First-principles data

When a pair made of a Ti-on-Zr substitution and the O self-interstitial in baddeleyite (zirconium dioxide) (q = +1, point group C1) is calculated with PBEsol at r2SCAN's lattice, the d(O–O) at the defect is 1.377 Å.